[r2SCAN meta-GGA] diamond cubic Si [Fd-3m], Au on Si's site next to interstitial H, charge 0, Cs symmetry, atom: the defect's H, with 1 Si and 1 Au as neighbours (remark: the ground state's spin is unsure): largest eigenvalue of the on-site force-constant matrix (all other atoms held fixed) = 9.05 eV/Å², second-largest eigenvalue of the single-atom Hessian (all other atoms frozen) = 3.80 eV/Å², on-site force constant along the softest direction (all other atoms fixed) = 0.56 eV/Å², harmonic ZPE(H) − ZPE(D) = 53 meV